r2SCAN+rVV10 gives germanium(II) selenide (space group P3m1) (using the GeS cell parameters) (remark: doubtful: it relaxed to a cell whose proportions differ from the given one's by over 8%) a lowest optical phonon at the zone centre (negative if imaginary) of 200.8 cm⁻¹. r2SCAN predicts that double perovskite Ba₂NbO₆Sc (at a pressure of 8 GPa) has a lowest optical phonon at the zone centre (negative if imaginary) of 98.10 cm⁻¹, a mean lattice thermal conductivity at 300 K of 9.133 W/(m K) and a mean lattice thermal conductivity at 300 K with a single isotope of each element of 9.166 W/(m K). MACE-MPA-0 (machine-learned potential) predicts that HfZrPt2Ga4 (space group Amm2) (at 12 GPa) has a lowest optical phonon at the zone centre (negative if imaginary) of 80.43 cm⁻¹. SevenNet-l3i5 (machine-learned potential) predicts that AgAuCu (space group Imm2) (remark: doubtful: it relaxed to a cell whose proportions differ from the given one's by over 8%) has a lowest optical phonon at the zone centre (negative if imaginary) of 84.72 cm⁻¹. PBEsol gives FeGaGe (space group F4̄3m) a lowest optical phonon at the zone centre (negative if imaginary) of 189.2 cm⁻¹. HISS+SOC gives rock-salt gallium monotelluride (uniaxial ε_[111] = -3%, ε⊥ = 0) a lowest optical phonon at the zone centre (negative if imaginary) of 70.92 cm⁻¹. r2SCAN+rVV10 predicts that S₂Te₂TiW (space group P6̄m2) (-1% uniaxial strain parallel to [112̄0]) has a lowest optical phonon at the zone centre (negative if imaginary) of 27.13 cm⁻¹. HSE06+D3(BJ) gives 1T-tantalum disulphide (+2.4% biaxial strain parallel to (0001), zero out-of-plane strain) a lowest optical phonon at the zone centre (negative if imaginary) of 225.5 cm⁻¹. r2SCAN predicts that Cu3AsSe4 (space group P-43m) has a lowest optical phonon at the zone centre (negative if imaginary) of 62.93 cm⁻¹. MACE-MPA-0 (machine-learned potential) predicts that Au₂Pd₃Zr (space group Cmmm) has a lowest optical phonon at the zone centre (negative if imaginary) of 81.38 cm⁻¹. PET-OMat-S (machine-learned potential) predicts that Mg₅PdZn (space group P4/mmm) has a lowest optical phonon at the zone centre (negative if imaginary) of 96.76 cm⁻¹. LC-ωPBE gives YTlSSe (space group P-6m2) (-1.2% uniaxial strain along [0001]) a lowest optical phonon at the zone centre (negative if imaginary) of 34.56 cm⁻¹. r2SCAN predicts that cubic cadmium peroxide has a lowest optical phonon at the zone centre (negative if imaginary) of 81.16 cm⁻¹, a mean electronic relative permittivity of 3.896, a long-wavelength refractive index (mean over directions) of 1.974 and a birefringence (extraordinary less ordinary index) of 0.000. HSE06 predicts that Sr2CuInO3S (space group P4/nmm) (+0.8% biaxial strain in the (001) plane) has a lowest optical phonon at the zone centre (negative if imaginary) of -62.31 cm⁻¹. HSE06 gives rock-salt gallium mononitride (space group Fm3̄m) ((110) biaxial strain, ε = +1.5%) a lowest optical phonon at the zone centre (negative if imaginary) of 173.2 cm⁻¹. PET-OMat-S (machine-learned potential) predicts that MnCo2Ge (space group Fm-3m) (-1.5% biaxial strain in the (001) plane) has a lowest optical phonon at the zone centre (negative if imaginary) of 212.6 cm⁻¹.